## Sc4CS3 (I4/mmm, #139)
DFT (r2SCAN) results
mean atomic volume: 17 Å3/atom

## Cu2WBa (P-3m1, #164)
DFT (r2SCAN) results
remark: the magnetic order is undecided
net spin moment: 0.0 μB per atom

## rhombohedral BFO
DFT (r2SCAN) results
shear modulus: 37 GPa
Young's modulus (Y): 99 GPa

## Pd2CoZr (Fm-3m, #225)
DFT (r2SCAN) results
mean atomic volume: 16 Å3/atom